{"compound": "tetragonal TiZr4ScSi4", "space_group": "#83", "system": "Ni-on-Si substitution, 1 out of 16", "method": "PET-OMat-S (machine-learned potential)", "substitutional energy [eV]": 1.54}
{"compound": "rhombohedral CrV3Se8", "space_group": "#166", "method": "HISS", "largest single-site spin moment (m_max) [μB]": 3.097}
{"compound": "orthorhombic Cu3Pd13", "space_group": "#38", "method": "r²SCAN", "density of states within about 0.4 eV of the Fermi energy [states/eV per atom]": 1.386}
{"compound": "hexagonal NiLaSb", "space_group": "#194", "system": "(11-20) face, slab thickness = 4.4 Å", "method": "HSEsol", "computed direct band gap [eV]": 0.684}
{"compound": "trigonal Sn3Pb3S2Se4", "space_group": "#164", "method": "GGA-PBEsol", "C44 [GPa]": 50.10, "Poisson's ratio (Voigt–Reuss–Hill average)": 0.265, "isotropic aggregate V_P [km/s]": 3.725, "polycrystalline shear wave velocity [km/s]": 2.107, "Debye temperature from elastic wave velocities [K]": 234.3}
{"compound": "orthorhombic AlInPSb", "space_group": "#17", "system": "Sn-on-Sb substitution, 1 out of 8", "method": "HSE", "computed maximum bandgap in the neighbourhood of the Fermi energy [eV]": 0.560, "computed highest occupied to lowest unoccupied eigenvalue gap [eV]": 0.000}
{"compound": "A15 AuNb3", "system": "Rh-on-Au substitution, 1 out of 8", "method": "r²SCAN+SOC", "density of states within about 0.4 eV of the Fermi energy [states/eV per atom]": 1.091}
{"compound": "Hf6ZrC3N4", "space_group": "C2/m", "system": "neutral Hf vacancy (next to 6 C), 42-atom cell, from the pure elements", "method": "AM05", "remark": "doubtful: it includes the strain energy of another functional's geometry", "E_form [eV]": 9.02}
{"compound": "ZrCr2Al4", "space_group": "I4/mmm", "method": "GGA-PBEsol", "softest optical mode frequency at q = 0 (negative if unstable) [cm-1]": 147.7}
{"compound": "monoclinic KRbN4", "space_group": "#12", "system": "(010) face, slab thickness = 6.7 Å", "method": "r²SCAN+SOC", "density of states within about 0.2 eV of the Fermi energy [states/eV per atom]": 0.676}
{"compound": "rhombohedral Ag2AuPt", "space_group": "#166", "system": "(11-20) face, slab thickness = 5.6 Å", "method": "r²SCAN", "remark": "doubtful", "density of states within about 0.2 eV of the Fermi energy [states/eV per atom]": 0.512}
{"compound": "tetragonal Ca8As5S", "space_group": "#82", "system": "Sb-on-As substitution (site 2 of 2), 1 out of 10", "method": "DFT-LDA", "remark": "doubtful: it includes the strain energy of another functional's geometry", "substitutional energy [eV]": 0.57}